crystal  symmetry  case  functional  remark  result
gas-phase reaction SbF3 + H2O → SbF2(OH) + HF  -  -  ωB97M(2)//PBE0-D3(BJ)  not checked against measurements; the barrier from the reactants' complex may be much higher  Δ‡H (one step, 298 K, from separated reactants) 31.1 kJ/mol
an O vacancy near the interface of amorphous Al2O3 on amorphous InGaZn4O7  -  1.4 Å into the amorphous InGaZn4O7 from interface 2, at a site bonded to 2 In + 2 Zn  r2SCAN  one site in one model; one charge is only metastable; the glass itself may hold the carrier; not converged with the cell's size; a lower structure may be missing; the same calculation in HSE06 missed its lab check  ε(+2/+1) − E_VBM, a-InGaZn4O7 1.63 eV; ε(+2/0) − E_VBM, a-InGaZn4O7 1.35 eV
amorphous multicomponent oxide with In, Ga and Zn cations in a mole ratio of 1:2:1  -  Ga atom (bonded to 6 O at 1.93 to 2.09 Å), sample 3, generated by quenching, no defect introduced  r²SCAN with semicore states  such values missed their lab check; a learned potential made the glass  ⁷¹Ga quadrupolar coupling constant C_Q 18.8 MHz
bare amorphous InGaZnO4  -  F atom (in ClF2; bonded to Cl) of reacted ClF3 (split into ClF2 (on In and O) and F (on Zn)), coverage 0.86 per nm²  PBEsol ΔSCF on r²SCAN+rVV10 geometries  not checked against measurements; one small patch, and a learned potential made the glass; other products may be lower; less sure, as electrons probably drifted into a level that the hole pulls down  chemical shift ΔE_b of the F 1s photoelectron line against its mean position for the different Cl-bonded F atoms in ClF3 vapour -1.19 eV
4H-SiC(0001) surface whose top silicon atoms each carry one chemisorbed OH  -  Cl atom (in ClMoO2; bonded to Mo) of the adsorbed product of the step O-H* + MoO2Cl2 → O-MoO2Cl* + HCl, θ = 1.02 nm⁻²  HSE06 ΔSCF on r²SCAN+rVV10 geometries  not checked against measurements; an idealized termination; the product may have lower forms  Cl 2p3/2 core-level shift (CLS) from the line of Cl bound to Mo in gas-phase MoO2Cl2 -3.20 eV
F-substituted, OH-terminated amorphous SiO2 (rearranged, 0.7 OH nm⁻² replaced)  -  1.45 nm² surface cell  r²SCAN+rVV10  from a provisional projection; one patch of a glass that a learned potential made  mean ICOHP for F-Si pairs where the added F binds to 1 Si -9.20 eV; mean ICOBI per F–Si bond, added F with 1 Si neighbors 0.68
CH3NH2 adspecies on the Al termination of Al3Ta(110)  -  -  RPBE//rev-vdW-DF2  the same calculation in rev-vdW-DF2 missed its lab check on binding energies  harmonic free energy of adsorption at 10 Pa and 200 °C 0.64 eV; harmonic free energy of adsorption at 10 Pa and 300 °C 0.88 eV; harmonic free energy of adsorption at 10 Pa and 400 °C 1.12 eV
In–O bond cleavage by F⁻ in the indium silicate cluster model In(OH)2(H2O)-OSi(OH)3 in aqueous solution  -  microsolvated by 3 extra waters, 1 mol/L etchant, metal binds the entering ligand first  ωB97M-V/SMD//B3LYP-D4  this method missed its lab check; includes the metal's uptake of water; the metal may hold too few waters; forms with a further bridge, which can be much lower, were left out  electronic energy of the entrance-channel complex relative to the separated-reactant asymptote -98.6 kJ/mol; TS1 electronic energy relative to the free reactants (In-F bond forms) -83.0 kJ/mol; electronic energy ΔE of intermediate 1 (bond unbroken, new ligand other than H₂O on the metal centre) with respect to the free reactants -124.2 kJ/mol; ΔE(TS2, 2 H transfers) relative to separated reactants -73.7 kJ/mol; electronic energy, with respect to the isolated reactants, of the second intermediate with the bond unbroken and a new group other than H2O bound to the metal centre -96.7 kJ/mol; electronic energy of the third saddle point (In-O breaking) relative to the separated-reactant limit -84.8 kJ/mol
ScBr(NH2)⁺ + Br + 2e⁻ channel in electron ionization of gaseous ScBr2(NH2)  -  -  r²SCAN-D4//ωB97X-D3(BJ)  not checked against measurements  thermochemical threshold at 0 K 11.02 eV
reaction CHCHCHCHCH* + O* → CHCHCHCHC* + OH* on the Ir(111) surface  -  -  optB88-vdW//rev-vdW-DF2  not checked against measurements  reaction energy with each species adsorbed separately 0.03 eV
bare CoSi2(111) slab whose topmost trilayer is Si–Co–Si  -  Al atom (bonded to 2 C and Cl, and to Co of the surface) of intact adsorbed AlMe2Cl, θ = 0.91 nm⁻²  RPBE ΔSCF on r²SCAN+rVV10 geometries  its lab check passed, but had no case like this; its calibration, in a metal, may not carry over; at best metastable, as a reacted form is lower  Al 2p3/2 binding energy (referenced to the Fermi level, calibrated to one measured line) 72.53 eV
amorphous phase of LaAlO3  -  reaction La-O + NH3 → La-NH2 + H-O of one molecule with one La-O bond, at a representative 2.45 Å La–O bond, with the attacked La coordinated by 6 O, and the leaving O by 1 Al and 3 La at 99°, 112° and 121° to that bond  r²SCAN+rVV10  not checked against measurements; a learned potential made the glass; other bonds change too; the search is unsure in glasses with a metal  energy of the unreacted molecule adjacent to the bond vs. the isolated molecule and guest-free glass 1.72 eV
SiI3/MoSi2(112) adsorption system (tetragonal phase, Si-terminated, 7.3 Si/nm² preadsorbed)  -  surface cell area 1.24 nm²  RPBE//rev-vdW-DF2  the same calculation in rev-vdW-DF2 missed its lab check on clean surfaces; the surface itself rearranges; the layer rearranges into a lower form than its reference; the search may have missed a lower arrangement of the layer  reaction energy to form it from the gases HI, SiH4 and H2 -2.06 eV; shift in adsorption energy vs. the clean surface (positive if weaker) 0.34 eV
Rh(111): Rh(CF3C(O)CC(CF3)O)(CO)2* -> Rh(CO)2* + CF3C(O)CC(CF3)O*  -  -  harmonic transition-state theory on r²SCAN+rVV10//rev-vdW-DF2  the same calculation in rev-vdW-DF2 missed its lab check on barriers; the barrier may be far too high, as the path may not begin at the reactant's lowest pose; the slab's lower magnetic state isn't used  log10 of the forward rate constant in s⁻¹ at 200 °C 5.1; log10 of the forward rate constant in s⁻¹ at 300 °C 6.6; log10 of the forward rate constant in s⁻¹ at 400 °C 7.7; log10 of the reverse reaction rate per site in s⁻¹ at unit coverages and 300 °C 7.1
NH2/NH-terminated amorphous Si3N4 (4.3 NH2/nm², 4.3 NH/nm²)  -  reaction RuO4 → RuO4* (in which the surface's Si-N bond parts) at a full inhibitor layer of hexafluoroacetylacetone (enol) (bound by Hhfac + NH2* → C5HO2F6* + NH3; 1.7 per nm²), less one molecule per cell,, lateral cell area 1.16 nm², under 10 Pa of gas  transition-state theory on HSE06-D3(BJ)//r²SCAN+rVV10  not checked against measurements; a structure isn't fully relaxed; from a constrained structure, not a true saddle; its edge-sharing tetrahedra may be unusually reactive; one patch of a glass that a learned potential made; the slab has a lower form; with estimated vibrations  lg(k/s⁻¹) for the reaction starting from the adsorbed state, 250 °C -13.8
Sr single atom + V_S(top) + V_S(bottom), nearest pair, in free-standing 1T-SnS2 monolayer  -  as-landed position, N_sheet = 46 with PBC  r²SCAN+rVV10  -  E_HOMO − E_vac (atom side) -4.60 eV; lowest unoccupied eigenvalue aligned to the electrostatic vacuum potential on the atom's side -3.61 eV
the Ru adatom on Al/Ru-terminated Os2Al3-type Ru2Al3(112)  -  ideal cut, lowest-energy termination  RPBE + transition-state theory with r²SCAN vibrations  the same calculation in r2SCAN missed its lab check on pure metals' adatoms; a lower path may exist; uses lower magnetic states in which it wasn't relaxed; this ideal face wouldn't be stable in equilibrium  log10 of the defect diffusion coefficient in cm²/s at 300 °C perpendicular to [-110] -16.1; log10 of the surface mass-transport diffusivity δD (cm³/s) at 100 °C across [-110], stoichiometric crystal -45.2; log10 of the surface mass-transport diffusivity δD (cm³/s) at 300 °C across [-110], stoichiometric crystal -32.7; log10 of the surface mass-transport diffusivity δD (cm³/s) at 400 °C across [-110], stoichiometric crystal -29.3
Co + Nb system (two neutral atoms in free space)  -  sign convention: + for a positive Nb end, state: lowest found  scalar-relativistic r²SCAN  -  electric dipole moment μ(r = 0.6 Å) 4.06 D; electric dipole moment μ(r = 0.7 Å) 2.20 D; electric dipole moment μ(r = 0.8 Å) 2.54 D; electric dipole moment μ(r = 0.9 Å) 2.55 D; electric dipole moment μ(r = 1 Å) 2.50 D; electric dipole moment μ(r = 1.1 Å) 2.17 D
dissociative electron capture by gaseous WH2F to give WH2⁻ and atomic fluorine  -  -  PBE0-D3(BJ)//ωB97X-D3(BJ)  not checked against measurements  thermochemical threshold at 0 K 4.92 eV
the gas-phase dissociation Ti(OtBu)3⁻ → Ti(OtBu)2 + OtBu⁻  -  -  ωB97M-V//ωB97X-D3(BJ)  not checked against measurements  0 K dissociation energy 3.15 eV
Mg at the Σ11 [1-10] symmetric tilt grain boundary with (113) boundary plane in fcc Cu  -  1.18 solutes per nm² of boundary  PBEsol  the same calculation in r2SCAN missed its lab check  solute segregation energy from its most stable site in bulk Cu to the most favourable segregation site (negative for exothermic segregation) -0.26 eV
amorphous multicomponent oxide with In, Ga and Zn cations in a mole ratio of 2:1:1  -  In atom (bonded to 5 O at 2.02 to 2.22 Å), sample 6, generated by quenching, no defect introduced  LAK on r²SCAN geometries  such values missed their lab check, which had only other elements; a learned potential made the glass  ¹¹⁵In quadrupolar coupling constant C_Q 310 MHz
Cu2O(100) with 5.6 bridging OH per nm² (a model of copper's native oxide)  -  reaction [C4H9S]* + Ru(EtCp)2 → EtCp* + [C4H9S]Ru(EtCp) (Ru(EtCp)2 = bis(ethylcyclopentadienyl)ruthenium) at a full inhibitor layer of butanethiol (bound by BuSH + OH* → C4H9S* + H2O; 5.6 per nm²), less one molecule per cell,, 1.43 nm² cell, gas at 10 Pa  transition-state theory on optB88-vdW//r²SCAN+rVV10  not checked against measurements; a structure isn't fully relaxed; a surface atom is drawn up, over an unknown barrier; from a constrained structure, not a true saddle; the final products' energy is unknown; with estimated vibrations  common logarithm of the net per-site reaction rate in s⁻¹ at 150 °C, competition from other reactions ignored -50.1; common logarithm of the net per-site reaction rate in s⁻¹ at 250 °C, competition from other reactions ignored -40.6; common logarithm of the net per-site reaction rate in s⁻¹ at 350 °C, competition from other reactions ignored -34.1
gaseous SF2Br⁻  -  singlet, anion of: bromodifluorosulfur  ωB97X-D3(BJ)  -  harmonic normal-mode frequency no. 1 of 6 counted from the lowest 132 cm-1; harmonic normal-mode frequency no. 2 of 6 counted from the lowest 184 cm-1; harmonic normal-mode frequency no. 3 of 6 counted from the lowest 203 cm-1; harmonic normal-mode frequency no. 4 of 6 counted from the lowest 367 cm-1; harmonic normal-mode frequency no. 5 of 6 counted from the lowest 560 cm-1; harmonic normal-mode frequency no. 6 of 6 counted from the lowest 788 cm-1
TiO2 in the rutile structure with Zr occupying 3 of the Ti sites in 8 formula units  -  space group Cm, single quasi-random configuration, relaxed stress-free cell, referred to ideal rutile axes with a ≤ b  PBEsol  the same calculation in PBEsol on the r2SCAN+rVV10 structure missed its lab check  optical dielectric constant along the a axis 6.07; ε_∞ (E ∥ b) 6.03; optical dielectric constant along the c axis 7.18
amorphous indium gallium oxide with an atomic In:Ga ratio of 3:1  -  O atom (neighbours Ga at 1.82 Å (which has 4 O), In at 2.08 Å (5 O), In at 2.13 Å (5 O)), quenched sample no. 3, free of defects, convolved with a 1 eV broadening function, energies calibrated on the observed peak of ZnO  r²SCAN with a full core hole  not checked against measurements; a learned potential made the glass  σ_peak (O K-edge absorption, 1st of 2 peaks) 0.91 Mb; oxygen K-edge photoabsorption cross section at peak 2 of 2 0.77 Mb
gaseous Nb(NEt2)2  -  name: bis(diethylamido)niobium  binary-encounter-Bethe (BEB) theory on Hartree-Fock orbitals with an ωB97M-V threshold  not checked against measurements; Hartree-Fock's electronic state may differ from DFT's  total electron-impact ionization cross section Q_ion(8 eV) 0.595 Å²; total electron-impact ionization cross section Q_ion(10 eV) 1.62 Å²; total electron-impact ionization cross section Q_ion(12 eV) 2.93 Å²; total electron-impact ionization cross section Q_ion(15 eV) 5.73 Å²; total electron-impact ionization cross section Q_ion(20 eV) 12.3 Å²; total electron-impact ionization cross section Q_ion(30 eV) 21.9 Å²
OH-terminated amorphous HfO2 (6.7 OH nm⁻²)  -  reaction O-H* + MoCl5 → O-MoCl4* + HCl at a full inhibitor layer of butanethiol (bound by BuSH + OH* → C4H9S* + H2O; 3.3 per nm²), less one molecule per cell,, lateral cell area 1.19 nm², under 10 Pa of gas  transition-state theory on optB88-vdW//r²SCAN+rVV10  not checked against measurements; one patch of a glass that a learned potential made; with estimated vibrations  common logarithm of the net per-site reaction rate in s⁻¹ at 250 °C, competition from other reactions ignored 4.1; common logarithm of the net per-site reaction rate in s⁻¹ at 400 °C, competition from other reactions ignored 4.1; common logarithm of the net per-site reaction rate in s⁻¹ at 550 °C, competition from other reactions ignored 4.0
rock-salt TiN  Fm-3m  Zr on Ti's site next to a vacancy of Ti, in the lowest form on its migration path  PBEsol  not checked against measurements  relaxation volume ΔV_rel 2.6 Å³
gas-phase dissociation SiCpH2⁺ → SiH2⁺ + Cp  -  -  ωB97M-V//ωB97X-D3(BJ)  not checked against measurements  0 K dissociation energy 4.95 eV
GaN(0001) surface with 75% of the surface Ga sites terminated by OH and 25% by H2O  -  band of the O-H stretch of hydrogen-bonded OH2 bonded to Ga (the 3rd highest in wavenumber of 5 such; one mode per cell), cell area 1.0 nm²  PBEsol  not checked against measurements; the slab has an unscreened polarization field  I_IR per cell (E ⊥ surface) 2.6 km/mol
corundum (Al2O3)  -  substitutional nitrogen impurity at the oxygen site (N_O), charge state +2, C1 symmetry  RPBE at r²SCAN's lattice  -  N–O bond length at the defect 1.502 Å